Calculated properties

We ran r2SCAN+rVV10 on the reaction O-H* + Zr(MeCp)2Me(OMe) → O-Zr(MeCp)2(OMe)* + CH4 (first ligand exchange) on hydroxylated monoclinic-phase ZrO₂(-111) at 4.5 bridging OH per nm² (simulation cell of area 1.33 nm²) and found that its Hirshfeld charge of the reacting Zr atom (at the transition state) is 0.94 e, its Hirshfeld charge of the reacting C atom (at the transition state) is -0.24 e, its highest occupied level of the slab (after the step, with any gaseous product gone, relative to vacuum) is -5.22 eV, its lowest unoccupied level of the slab (after the step, with any gaseous product gone, relative to vacuum) is -1.68 eV and its change in the cell's outward dipole (after the step, with any gaseous product gone, from the surface before the step) is 0.51 e Å.